Calculated properties

1. an N dangling bond (backed by two Ga and one Al) with added F near the interface of Si3N4 on the polar faces of Al0.25Ga0.75N, 1.0 Å into the Al0.25Ga0.75N from interface 2, the N face, (000-1), of Al0.25Ga0.75N against Si3N4: HISS (remark: one site in one model; a nearby site is lower; a lower state of another sort isn't counted; the site was built around H, so may be tight; a lower structure may be missing; the passivant doesn't stay bonded at the defect; the defect moves or rebonds away from this site; its depth differs with its charge; not checked against measurements) binding energy of F relative to a free F atom (positive if bound), charge state 0 before and after binding 3.56 eV
2. the gas-phase ligand exchange HfH2Cl2 + BH3 → HfH3Cl + BH2Cl: collision-limit rate theory on PW6B95-D3(BJ)//ωB97X-D3(BJ) (remark: not checked against measurements; no saddle was found, and the real rate may be far lower; the pair may be trapped as a complex) upper-bound log₁₀[k$_{∞}$(100 °C)/(cm³ molec⁻¹ s⁻¹)] -25.5, upper-bound log₁₀[k$_{∞}$(200 °C)/(cm³ molec⁻¹ s⁻¹)] -22.0, upper-bound log₁₀[k$_{∞}$(300 °C)/(cm³ molec⁻¹ s⁻¹)] -19.6, upper-bound log₁₀[k$_{∞}$(400 °C)/(cm³ molec⁻¹ s⁻¹)] -18.0
3. amorphous In-Ga-O with In:Ga = 1:5, Ga atom (bonded to 5 O; 3.99 Å from the defect) at an O vacancy (charge +2; the missing O was bonded to 1 In and 2 Ga; nearest metals Ga at 2.5 Å, In at 2.7 Å, In at 3.4 Å, Ga at 3.6 Å and Ga at 3.7 Å): HSE06 on r²SCAN geometries (remark: such values missed their lab check; a learned potential made the glass; includes a lasting rearrangement of the glass) gallium-71 quadrupolar coupling C_Q 8.2 MHz
4. unmodified cobalt (0001), ordered monolayer of the alcohol C18H38O (R-OH → RO* + ½ H2, R = octadecyl), coverage 3.81 molecules nm⁻², 1 per surface cell: rev-vdW-DF2 tail gauche bond count 0 per cell, average number of bonds formed with the substrate 3 per molecule, average adsorbate–substrate bond length d(O–Co) 1.99 Å
5. unmodified nickel (111), ordered monolayer of the thiol C6H6S (R-SH → RS* + ½ H2, R = phenyl), coverage 4.81 molecules nm⁻², 2 per surface cell: BEEF-vdW on rev-vdW-DF2 geometries (remark: this kind of calculation missed its lab check; such changes were mostly too negative) work-function modification Δϕ due to the coating -1.73 eV
6. HfZrO4 (Pc), Al on Zr's site next to Ti on Hf's site, polar orthorhombic phase, Hf and Zr in alternate (001) planes, charge 0, spin 1/2, about C1 symmetry, nucleus: Zr with 7 O at 2.03 to 2.30 Å, 3.69 Å from the atom with the most spin: r²SCAN on HSE06 geometries (remark: a lower, rearranged state exists) spin density integrated over the atom's Voronoi cell -0.001 electrons
7. amorphous SiOCN (hydrogen content 11 at.%, cell composition Si$_{40}$O$_{40}$N$_{18}$C$_{10}$H$_{14}$), reaction Si-O + CH3OH → Si-OCH3 + H-O of one molecule with one Si-O bond, one typical bond, r = 1.62 Å, θ(Si–O–Si) = 130°, nearest neighbors of attacked Si: 2 O and 2 N, of leaving O: 2 Si: transition-state theory on r²SCAN+rVV10 (remark: not checked against measurements; the glass is a bond-switching model; no tunnelling or back reaction) pre-exponential factor including the ZPE term at 25 °C (log10 of the value in s⁻¹) 13.9, decadic logarithm of the rate coefficient in s⁻¹ for a molecule in the site neighbouring the bond at 400 °C -6.9, base-10 logarithm of the per-bond reaction rate in s⁻¹ under equilibrium with the gas phase (p = 1 bar, T = 400 °C) -15.2, pre-exponential factor including the ZPE term at 400 °C (log10 of the value in s⁻¹) 13.2, decadic logarithm of the rate coefficient in s⁻¹ for a molecule in the site neighbouring the bond at 900 °C 1.4, base-10 logarithm of the per-bond reaction rate in s⁻¹ under equilibrium with the gas phase (p = 1 bar, T = 900 °C) -7.1
8. Cu(111) (clean), band of the symmetric Mo-Cl stretch of Cl bonded to Cu and Mo (one mode per cell) at the reacting site after the step MoO2Cl2 → MoOCl2* + O*, in-plane cell area of 0.9 nm²: PBEsol (remark: such values missed their lab check in r2SCAN+rVV10; the product may have lower forms) harmonic vibrational frequency 340 cm^-1
9. polar orthorhombic (Pca21) Hf0.5Zr0.5O2 with Be on 3.12% of the cation sites and compensating vacancies on 1.56% of the O sites, (001) film at 0% biaxial strain, one quasi-random Zr16Hf15BeO63 cell, uniform polarization reversal with oxygen crossing the cation planes, through Pbcm: r2SCAN (remark: the same calculation in r2SCAN+rVV10 missed its lab check; real films switch at far lower fields) forward intrinsic coercive field (maximum-slope estimate from the switching path) 15.6 MV/cm, intrinsic coercive field from the maximum slope of the switching path, backward 15.6 MV/cm
10. GaN, boron substitutional on gallium next to a boron substitutional on gallium (B$_{Ga}$–B$_{Ga}$), charge +1, C1 symmetry, local vibrational mode: the 11th highest of 13 found about its light atoms, in a phonon gap: r2SCAN (remark: its lab check passed, but had no case like this; further local modes may be missing) harmonic frequency 421 cm^-1, harmonic LVM frequency with the defect's B pair as ¹⁰B–¹⁰B instead of ¹¹B–¹¹B 425 cm^-1
11. octafluorocyclobutane adsorbed on chlorinated monoclinic HfO2(-111), with 2.3 terminal Cl and 6.9 bridging Cl per nm², coverage 0.76 per nm², intact: r²SCAN+rVV10 shortest nonbonded F···Hf distance between adsorbate F and surface Hf 3.81 Å
12. oxygen vacancy with incorporated hydrogen near the interface between amorphous HfO$_{2}$ and the amorphous SiO$_{2}$ beneath it, 1.5 Å into the a-SiO$_{2}$ from interface 1: HSE06 (remark: one site in one model; shallow levels aren't counted; the passivant doesn't stay bonded at the defect; the defect moves or rebonds away from this site; includes a wider rearrangement of the stack; its depth differs with its charge) energetically favored charge state with the Fermi level at the top of the valence band of amorphous HfO$_{2}$ 3 e, defect charge state with the Fermi level at the conduction band edge of amorphous HfO$_{2}$ -1 e
13. rutile SnO2 (P42/mnm), N on O's site next to Zn on Sn's site, charge -2, spin 1/2, about C2v symmetry, nucleus: O with 3 Sn at 2.02 to 2.10 Å, 2.7 Å from the atom with the most spin: HSE06 Fermi contact hyperfine coupling a$_{iso}$ of ¹⁷O 8.40 MHz, ¹⁷O anisotropic hfi parameter (A∥ − a)/2 -1.18 MHz, ¹⁷O quadrupole coupling constant 6.07 MHz, electric field gradient asymmetry parameter 0.12, spin density integrated over the atom's Voronoi cell -0.001 electrons, integrated s spin density inside the atomic PAW sphere -0.001 electrons
14. (benzene)(1,3-cyclohexadiene)ruthenium adsorbed on bare W(110), coverage 0.88 per nm², intact: r²SCAN+rVV10 (remark: partly dissociated, with a bond stretched by over 18%) energy cost of deforming the surface to its adsorbed geometry 0.49 eV, ΔE$_{def}$ of the adsorbate 8.85 eV, adsorbate-slab interaction energy, excluding deformation energies -15.19 eV
15. Al(dmap)(CH3)2 adsorbed on Al-terminated NiAl(100), dmap: 1-dimethylamino-2-propoxide: detailed balance with unit sticking on r²SCAN+rVV10//rev-vdW-DF2 (remark: the same calculation in rev-vdW-DF2 missed its lab check on binding energies; some starts fell apart, so it may be short-lived) log₁₀ of the desorption rate coefficient in s⁻¹ at 200 °C -6.0, log₁₀ of the desorption rate coefficient in s⁻¹ at 300 °C -1.6, log₁₀ of the desorption rate coefficient in s⁻¹ at 400 °C 1.5
16. system of one Br atom and a single unsupported 1H-WSe$_{2}$ sheet without defects: HSE06-D3(BJ) on r²SCAN+rVV10 geometries (remark: r2SCAN+rVV10 missed the one such barrier measured; bonds of the sheet break open; new bonds form within the sheet; partly strain, at r2SCAN+rVV10's lattice constant) energy at the permeation saddle point (free-atom limit taken as zero) 6.56 eV, energy at the through-sheet transition state with respect to half a Br$_{2}$ molecule 7.71 eV